With PBE0-D3(BJ)/SMD//B3LYP-D4 with no outer waters, we obtain for the aqueous conversion of [Ni(NH3)2(OH)(H2O)3]⁺ (octahedral, triplet) to [Ni(NH3)2(OH)(H2O)2]⁺ (square pyramidal, triplet) (liquid water as the balancing species) (remark: not checked against measurements) a ΔG° at 25 °C of 3.9 kJ mol⁻¹.

With ωB97M-V/SMD//B3LYP-D4 with no outer waters, we obtain for the aqueous conversion of [Zn(NCS)(H2O)5]⁺ (octahedral, singlet, ligand bound by 1 N) to [Zn(NCS)(H2O)4]⁺ (trigonal bipyramidal, singlet, ligand bound by 1 N) (balanced by liquid water; ligand, in any protonation state: thiocyanate) (remark: not checked against measurements) a ΔG° at 25 °C of 3.5 kJ mol⁻¹.